Calculated properties

Compound  Space group  Case  Theory  Remark  Change in the relaxed work of separation per H atom (its segregation energy from the crystal to the new surface, negative if it embrittles) [eV]  Relative change in the relaxed work of separation (from the pure crystal's) [%]  Relaxed work of separation (both faces together) [J/m²]
Ga2O3 (gallia)  C2/m, No. 12  (100) cleavage through a layer of interstitial H, β-gallia type, setting with b < c < a and β = 104°, 1 H per 1×1 surface cell (5.64 per nm²), no net charge, cut where adjacent planes are 1.83 Å apart, O outermost on both sides  PBEsol on rescaled r²SCAN geometries  not checked against measurements  -0.47  -34.5  0.801